Simulation summary

Formula	Symmetry	Method	Result
Fe₅Hf	#216	r2SCAN	sizes of spin moments (with spin-orbit coupling, Hf) 0.52 μB; net spin moment (with spin-orbit coupling) 11.99 μB per formula unit
Cr₃SeI₇	#156	r2SCAN+U+rVV10	sizes of spin moments (with spin-orbit coupling, Cr) 3.12 μB; sizes of spin moments (with spin-orbit coupling, Se) 0.26 μB; net spin moment (with spin-orbit coupling) 9.05 μB per formula unit